{"compound": "the gas-phase dissociation BiF5⁺ → BiF4⁺ + F", "method": "ωB97M-V//ωB97X-D3(BJ)", "remark": "not checked against measurements", "dissociation energy D_0 [eV]": 0.29}
{"compound": "the gas-phase dissociative electron attachment e⁻ + ZnHBr → ZnH + Br⁻", "method": "ωB97M-V//ωB97X-D3(BJ)", "remark": "not checked against measurements", "Eth (thermochemical, 0 K) [eV]": 0.78}
{"compound": "CF-adsorbed hydroxylated m-ZrO2 (-111) surface, 4.5 bridging OH groups/nm²", "system": "molecular adsorption, coverage 0.75 nm⁻²", "method": "r2SCAN+rVV10", "remark": "at best metastable, as a reacted form is lower in r2SCAN+rVV10; a bond of the surface opens", "shortest interfacial C-Zr bond, adsorbate C to substrate Zr [angstrom]": 2.33, "shortest interfacial C-O bond, adsorbate C to substrate O [angstrom]": 1.32, "largest Δd(C-F) on adsorption [angstrom]": 0.112}
{"compound": "*WOF2 → *WF2 + *O on t-WSi2(112) (tetragonal phase, Si-terminated)", "method": "harmonic transition-state theory on rev-vdW-DF2", "remark": "this method missed its lab check on barriers; the surface itself rearranges", "300 °C reverse rate constant per site at unit coverages, log10(k/s⁻¹)": 3.6}